First-principles data

[r2SCAN] NbW2B6 (R-3m): density = 10.86 g/cm³, average nearest-neighbor distance ⟨dNN⟩ = 1.948 Å, lattice parameter a = 5.301 Å, lattice constant c = 9.902 Å, average distance between Nb and its 12 nearest neighbours = 2.428 Å, average distance between W and its 12 nearest neighbours = 2.416 Å
[HSE06] yttrium disilicide (YSi2) (I4/mmm) (remark: without LO-TO splitting): highest-frequency Γ mode without LO–TO splitting = 524 cm⁻¹
[r2SCAN] TiInSeS (R3m): DOS within ~0.2 eV of EF = 0.556 states/eV per atom, Fermi-surface average of vF = 4.023 10⁵ m/s
[SevenNet-0+D3(BJ) (machine-learned potential)] ThOHBr (R-3m): mean atomic volume = 17.5 Å³ per atom
[HSE06] BaSrHf2O6 (R3), +1.5% shear strain between [0001] and [11-20]: calculated minimum direct band gap = 6.132 eV
[r2SCAN] Zr2AlN (R3m), on the lattice of Zr2GaN: DOS within ~0.2 eV of EF = 0.383 states/eV per atom, Fermi-surface average of vF = 4.841 10⁵ m/s, Drude ħω_p (rms average over x, y and z) = 4.072 eV, free-carrier plasma energy in the ab plane = 4.491 eV, bare c-axis plasma frequency ωp,c = 3.067 eV, ρ × λ (directional average) = 15.98 10⁻¹⁶ Ω m²
[r²SCAN+D3(BJ)] CuC2P3 (Cmcm): DOS within ~0.4 eV of EF = 0.297 states/eV per atom
[HSE12s+SOC] BaAg2Pb2 (I4/mmm): DOS within ~0.2 eV of EF = 0.373 states/eV per atom
[PBEsol] Heusler CrFe2Ga (Fm-3m): calculated VBM–CBM gap = 0.00 eV
[r2SCAN] Hf2AlC (R-3m): E_form = -0.76 eV atom⁻¹
[r2SCAN] AlGa3P4 (Amm2): total (electronic + ionic) dielectric constant = 10.5
[HSE06] MgPtPdSi (F-43m): E_form = -0.75 eV atom⁻¹